crystal	case	theory	remark	result
methylated amorphous SiO2 with 2.8 Si-CH3/nm² and 1.4 OH/nm² (model of SiOCH)	diethyl sulfide adsorbed, slab cell with a surface area of 1.45 nm²	transition-state theory on r2SCAN+rVV10	not checked against measurements; one patch of a glass that a learned potential made; the slab may have a lower form	Arrhenius activation energy of molecular desorption (250 °C) 0.62 eV; log10 of the prefactor of molecular desorption in s⁻¹ (250 °C) 16.5; log10 of the rate constant of molecular desorption in s⁻¹ (150 °C) 9.1; log10 of the rate constant of molecular desorption in s⁻¹ (250 °C) 10.5; log10 of the rate constant of molecular desorption in s⁻¹ (350 °C) 11.5; log10 of the rate constant of molecular desorption in s⁻¹ (450 °C) 12.1
amorphous Al2O3 with 7.2 OH per 100 Å² of surface	H2O adsorbed on a full inhibitor layer of aniline (bound by aniline + OH* → C6H6N* + H2O; 4.5 per nm²), slab cell with a surface area of 1.11 nm²	transition-state theory on HSE06-D3(BJ)//r2SCAN+rVV10	r2SCAN+rVV10 missed its lab check on layers' densities and losses; one patch of a glass that a learned potential made; the slab has a lower form	Arrhenius activation energy of molecular desorption (250 °C) 0.76 eV; log10 of the rate constant of molecular desorption in s⁻¹ (150 °C) 7.9; log10 of the rate constant of molecular desorption in s⁻¹ (250 °C) 9.6; log10 of the rate constant of molecular desorption in s⁻¹ (350 °C) 10.8; log10 of the rate constant of molecular desorption in s⁻¹ (450 °C) 11.6
Ru(0001) with O adatoms occupying 25% of the hcp hollow sites in a (2×2) array	MoOCl4 adsorbed, slab cell with a surface area of 1.01 nm²	transition-state theory on r2SCAN+rVV10	not checked against measurements	Arrhenius activation energy of molecular desorption (250 °C) 3.41 eV; log10 of the prefactor of molecular desorption in s⁻¹ (250 °C) 18.0; log10 of the rate constant of molecular desorption in s⁻¹ (150 °C) -22.6; log10 of the rate constant of molecular desorption in s⁻¹ (250 °C) -14.8; log10 of the rate constant of molecular desorption in s⁻¹ (350 °C) -9.5; log10 of the rate constant of molecular desorption in s⁻¹ (450 °C) -5.8
clean W(110) surface	H2O adsorbed on a full inhibitor layer of ethanol (bound by EtOH → C2H5O* + ½ H2; 6.7 per nm²), slab cell with a surface area of 1.48 nm²	transition-state theory on r2SCAN+rVV10	this method missed its lab check on layers' densities and losses; includes a rearrangement of the surface	Arrhenius activation energy of molecular desorption (250 °C) 0.49 eV; log10 of the prefactor of molecular desorption in s⁻¹ (250 °C) 17.1; log10 of the rate constant of molecular desorption in s⁻¹ (150 °C) 11.2; log10 of the rate constant of molecular desorption in s⁻¹ (250 °C) 12.4